Calculated properties

Formula & Symmetry & System & Theory & Remark & Computed band gap [eV] & experimental value \\
\hline
CoCuAl$_{4}$ & C2/m & - & HSE12s & - & 0.00 & - \\
Sn$_{4}$H$_{6}$Cl$_{10}$Ge$_{4}$ & P-1 & - & RS-DDH & - & 4.73 & - \\
Hf$_{2}$VS$_{6}$ & R-3 & (0001)-plane biaxial strain: +1.5% & r2SCAN+D3(BJ) & - & 0.00 & - \\
ScPt$_{2}$Ag & P4/mmm & - & DFT (PBEsol) & - & 0.00 & - \\
Sc$_{3}$Hf$_{2}$TaRu$_{6}$ & Cmmm & - & DFT (PBEsol) & - & 0.00 & - \\
Fe$_{2}$PtNi$_{9}$ & P4/mmm & - & LDA (VWN) & - & 0.00 & - \\
Li2CuAsS4 & Pc & - & DFT (PBEsol) & - & 1.21 & - \\
Ti$_{2}$RuNiBi$_{2}$ & I-42d & cell parameters taken from Ti$_{2}$RuNiSb$_{2}$ & HSE12s & - & 0.48 & - \\
WTiCrC$_{3}$ & P3m1 & - & HSE06 hybrid DFT & - & 0.00 & - \\
Li$_{2}$HgGeS$_{2}$Se$_{2}$ & Fmm2 & (001)-plane biaxial strain: +1% & evGW0@r2SCAN & - & 2.60 & - \\
Ge$_{3}$Se$_{4}$ & C2/m & (010)-plane biaxial strain: +1.6% & rev-vdW-DF2 & - & 0.00 & - \\
stannite Cu2CdSnSe4 & I-42m & -3% uniaxial strain along [100], other dimensions held & BEEF-vdW & - & 0.00 & unstrained Cu2CdSnSe4 (stannite, I-42m): band gap = 0.9 eV (298 K) \\
Pd$_{3}$Ni$_{2}$AgIn$_{2}$ & R3m & - & HISS & - & 0.00 & - \\
Ta$_{5}$VCr$_{2}$ & I4/mmm & (110)-plane biaxial strain: +1.5% & HSE06 hybrid DFT & - & 0.00 & - \\
ZnMn$_{2}$TiO$_{6}$ & R3 & - & HSE06 hybrid DFT & - & 2.63 & - \\
CdCo$_{3}$O$_{4}$ & R-3m & - & PBEsol+SOC & - & 0.00 & - \\
Ba$_{2}$CoPtN & P4/mmm & - & HSEsol & not the ground state; doubtful & 0.00 & - \\
HgPbZn$_{2}$Te$_{4}$ & C2/m & - & HSE06 hybrid DFT & - & 0.00 & - \\
HfZr$_{5}$GaSb$_{2}$ & Amm2 & (001)-plane biaxial strain: -2% & HISS+SOC & - & 0.00 & - \\
MnCo$_{4}$Al$_{5}$ & P4/mmm & -0.75% uniaxial deformation along [100] & PBEsol+DMFT & - & 0.00 & - \\
CuAu-ordered InGaP$_{2}$ & P-4m2 & (001)-plane biaxial strain: +1.2% & mBJ & - & 1.95 & unstrained Ga0.5In0.5P (alloy, F-43m): band gap = 1.98 eV \\
Ga$_{5}$AlN$_{3}$As$_{3}$ & P3m1 & (0001)-plane biaxial strain: +2.4% & DFT-LDA & - & 0.00 & - \\
Rb$_{2}$LiRhF$_{6}$ & Fm-3m & - & DFT (PBEsol) & - & 1.83 & - \\
Pb$_{2}$Sn$_{2}$MgTe$_{5}$ & R3m & - & HSE06 hybrid DFT & - & 0.69 & - \\
V$_{2}$TiReS$_{8}$ & Amm2 & - & r2SCAN meta-GGA & - & 0.00 & - \\
Na$_{3}$GaI$_{4}$ & I4/mmm & - & DFT (PBEsol) & - & 1.88 & - \\
VPd$_{3}$ & P6$_{3}$/mmc & - & OFR2 & - & 0.00 & - \\
Ba$_{2}$Ag$_{2}$ZnO$_{2}$Te$_{2}$ & I4/mmm & cell parameters taken from Ba$_{2}$Ag$_{2}$ZnO$_{2}$Se$_{2}$ & HSE06 hybrid DFT & - & 1.29 & - \\
Ta2W3Ti2 & R-3m & - & HSE06 hybrid DFT & - & 0.00 & - \\
Mg2ZnSnO4 & C2/m & - & HSE06 hybrid DFT & - & 1.28 & - \\
NiAs-type CrS & - & cell parameters taken from NbS & WC & - & 0.00 & - \\
CdHg$_{2}$S$_{2}$Se & R3m & (0001)-plane biaxial strain: -2.25% & DFT (PBEsol) & - & 0.00 & - \\